First-principles data

At the MACE-MPA-0 (machine-learned potential) level, LuN2OTa (Pmc21) (lattice parameters set to LaTaN2O values) (remark: without LO-TO splitting) shows a highest Γ-point phonon frequency of 894 cm⁻¹. According to r2SCAN, VGe3S8 (Immm) (remark: not the ground state; doubtful) has an electronic DOS in a window of about ±0.4 eV centered on the Fermi energy of 0.296 states/eV per atom and a highest Γ-point phonon frequency of the simulation cell of 408.0 cm⁻¹. According to r2SCAN, CdMg2Te4Zn (Cm) (uniaxial [010] strain of -1.5%) has a longest Te bond length in the first coordination shell of 2.834 angstrom and a mean transverse strain ε_trans of 0.463 %. At the HSE06 level, Cd4SSeTe2 (P-42m) shows a lattice constant a of 6.295 angstrom, a length of lattice vector c of 6.275 angstrom, a volumetric mass density of 5.448 g/cm³, an average nearest-neighbor distance ⟨d_NN⟩ of 2.661 angstrom, a d_min(Se–first shell) of 2.687 angstrom and a longest Se bond length in the first coordination shell of 2.687 angstrom.